| Crystal | Case | Method | Remark | Isotropic ¹¹⁹Sn hyperfine coupling constant A_iso [MHz] | Anisotropic ¹¹⁹Sn hyperfine coupling constant b (A∥ = a + 2b) [MHz] |
|---|---|---|---|---|---|
| cassiterite (O2Sn) | Ag substituting for Sn, charge -1, spin 1, about D2h symmetry, nucleus: Sn with 6 O at 2.02 to 2.08 Å, 3.71 Å from the atom with the most spin, mean of 4 alike | DD-PBE0 on HSE06 geometries | the isotropic part lacks core polarization | 18.3 | -2.31 |